Computed values

Within r²SCAN shifted to the HSE06 gap, NaO$_3$RbZr (C2/c) is found to have an a-axis refractive index at 589 nm of 1.73, a refractive index n$_c$ at 589 nm of 1.79 and a refractive index for 589 nm light polarised parallel to the b-axis of 1.82. As$_2$S$_4$Sr (Cc) was studied in r²SCAN+rVV10 shifted to the HSE06 gap, where its refractive index for 589 nm light polarised parallel to the b-axis equals 2.70, its refractive index (589 nm, nearly ⊥ ab plane) equals 2.75 and its index of refraction at 6° to the a-axis for a wavelength of 589 nm equals 2.96. Within r²SCAN shifted to the HSE06 gap, Rb3La2PuO6 (C2/m) is found to have a refractive index (589 nm, nearly ⊥ ab plane) of 1.88, a refractive index for 589 nm light polarised at an angle of 8° to the b-axis of 2.01 and an index of refraction at 11° to the a-axis for a wavelength of 589 nm of 2.02. C2H2KN9 (P21/c) was studied in r²SCAN+rVV10 shifted to the HSE06 gap, where its n(589 nm, E ⊥ ab) equals 1.54, its refractive index for 589 nm light polarised parallel to the b-axis equals 1.81 and its a-axis refractive index at 589 nm equals 1.91. Within r²SCAN+rVV10 shifted to the HSE06 gap, CsKZnCl4 (P21/m) is found to have a n(589 nm) nearly ⊥ bc of 1.67, a refractive index for 589 nm light polarised parallel to the b-axis of 1.67 and a refractive index at 589 nm at 6° to the c axis of 1.68. Within r²SCAN+U shifted to the HSE06 gap, Br$_6$RbTl$_2$U (R3) is found to have a RI at 589 nm (polarization ⊥ c) of 1.90 and a refractive index n$_c$ at 589 nm of 1.88. KInBr3 (P-3) was studied in r²SCAN+rVV10 shifted to the HSE06 gap, where its RI at 589 nm (polarization ⊥ c) equals 1.94 and its refractive index n$_c$ at 589 nm equals 2.08. Within r²SCAN+rVV10 shifted to the HSE06 gap, Br$_6$InRbTl$_2$ (R$\bar{3}$) is found to have a RI at 589 nm (polarization ⊥ c) of 1.99 and a refractive index n$_c$ at 589 nm of 1.97.